First-principles data

According to DFT-r2SCAN, Zn17VW18N36 (space group P-3m1) has a magnetic moment of 0.00 Bohr magnetons per atom.
According to r2SCAN+rVV10, GeSbTe2Se (space group Cmc21) has an atomic volume of 29.2 Å³ per atom.
According to DFT-r2SCAN, ZrRu3C (space group Pm-3m) has a B_0 of 277 GPa.
At the r2SCAN+rVV10, against HSE06's band edges level, an interstitial H atom (H_{i}) in Ga4Sb3As (space group P-43m) shows a depth of the deepest CTL from the closest band edge of 0.01 eV, a donor transition level below the conduction band minimum of 0.01 eV, a defect acceptor level above the valence band edge of 0.46 eV and a formation energy of interstitial H⁺ with the Fermi level at the valence band maximum of 1.59 eV.
At the DFT-r2SCAN level, NaGdGa4 (space group P-6m2) shows a B_0 of 61 GPa.
According to RPBE, the (10-14) surface plane of SnAgSe2 (space group R-3m) has a surface energy σ of 0.13 J m⁻².
According to DFT-r2SCAN, InSbO2 (space group P63/mmc) has a B_0 of 127 GPa.
According to DFT-r2SCAN, Nd2Ni2Rh (space group Cmce) has a B_0 of 104 GPa.
At the HSE06, as a correction to r2SCAN+U+rVV10 level, the (110) surface plane of W2GdRbO8 (space group C2/c) shows an E_vac − E_VBM (HSE06) of 8.41 eV and a hybrid-functional (HSE06) electron affinity at the most stable facet of 3.32 eV.
At the DFT-r2SCAN level, the (20-1) surface plane of La3O3Se (space group C2/m) shows a surface energy σ of 0.50 J m⁻².
At the DFT-r2SCAN level, an interstitial H atom (H_{i}) in GaHf2C (space group P63/mmc) shows an E_b of one added H atom of 0.20 eV, a partial atomic volume of a single added H atom of -0.1 Å^3 and a ΔM_tot of the cell on adding one H atom of 0.00 μB.
According to DFT-HSE06, Cu2CsSe3 (space group C2/m) has a calculated E_g (direct) of 0.53 eV.
At the r2SCAN+rVV10 level, Ti3SiO (space group Cmcm) shows a calculated bandgap energy of 0.00 eV.
According to DFT-r2SCAN, Co3U2Si (space group P63/mmc) has an atomic volume of 14.1 Å³ per atom.
According to HSE06+D3, CaGeN2 (space group I-42d) has an atomic volume of 12.7 Å³ per atom.
According to DFT-r2SCAN, BaCuSF (space group P4/nmm) has a crystallographic density D_x of 5.51 g/cm^3, a formation energy ΔE_cp relative to the most competing phases of -7 meV per atom and an E_coh of 4.72 eV per atom.